DFT results

When the (110) face of Sr$_3$In$_4$Ge$_2$ (space group #12) (8.6 Å thin film) is calculated with DFT (r2SCAN), the work function is 3.4 eV. When the (110) surface of Ti4Fe5Ga (space group P4/mmm) (6.2 Å film) is calculated with DFT (r2SCAN) (remark: doubtful), the calculated band gap is 0.0 eV. We ran DFT (LDA) on Zr$_2$Ti$_2$VN$_5$ (space group #166) and found that its density of states within about 0.4 eV of the Fermi level is 0.501 states/eV per atom. We ran DFT (LDA) on a Re-on-Mn substitution in MnAgIn$_2$Te$_4$ (space group #121) (1 out of 4) and found that its density of states within about 0.4 eV of the Fermi level is 0.363 states/eV per atom, its spin polarisation near the Fermi level is -22.28 %, its net spin moment of the cell is 14.03 μB and its largest spin moment on one atom is 4.059 μB. We ran mBEEF on a Se-on-C substitution in dimagnesium carbide (space group #225) (1 out of 16) (remark: doubtful: the moment doesn't fit the electron count, so bands are partly filled on this k-mesh) and found that its net spin moment of the cell is 0.889 μB and its largest spin moment on one atom is 0.011 μB. We ran r²SCAN+rVV10 on ordered Cs$_{0.5}$Rb$_{0.5}$AuS$_2$ (space group #83) and found that its energy of formation is -0.8 eV per atom. When a Cd-on-W substitution in orthorhombic tungsten phosphide (1 out of 16) is calculated with hybrid DFT (HSE06), the density of states within about 0.4 eV of the Fermi level is 0.323 states/eV per atom. We ran hybrid DFT (HSE06) on Al substituting for Zn (site 2 of 4) in MgHgZn4Te6 (space group P3m1) (6.25% Al) and found that its calculated widest gap near the Fermi level is 1.172 eV and its calculated gap between filled and empty levels is 0.000 eV. When L12 MnPt$_3$ is calculated with DFT (LDA), the density of states within about 0.2 eV of the Fermi level is 0.862 states/eV per atom, the mean Fermi velocity is 3.882 10⁵ m/s, the spin polarisation near the Fermi level is 31.75 % and the largest spin moment on one atom is 3.579 μB. As measured, it has an ordered moment of 3.6 μB (for Mn). We ran HSEsol on the (10$\bar{1}$1) face of Ni$_2$Sn$_3$ (space group #167) (10.5 Å thin film) and found that its work function is 4.3 eV. We ran DFT-PBEsol on Ag$_3$GaAl$_2$ (space group #59) (remark: without LO-TO splitting) and found that its top optical phonon is 267 cm⁻¹. We ran DFT (LDA) on a Fe-on-Ru substitution in VRu$_2$Ga (space group #225) (1 out of 16) (remark: doubtful: it includes the strain energy of another functional's geometry) and found that its substitution energy is 0.2 eV. When V6WSi (space group Pm-3) is calculated with DFT (r2SCAN), the density of states within about 0.4 eV of the Fermi level is 0.877 states/eV per atom. When a B-on-N substitution in Hf$_4$CN (space group #109) (1 out of 6) is calculated with DFT-PBEsol, the substitution energy is 3.2 eV. When the (110) face of Zr$_4$CN (space group #109) (5.4 Å thin film) is calculated with hybrid DFT (HSE06), the calculated band gap is 0.0 eV. When NaLiMnS2 (space group P1) is calculated with DFT-PBEsol (remark: doubtful: it relaxed to a cell whose proportions differ from the given one's by over 8%), the largest spin moment on one atom is 3.900 μB.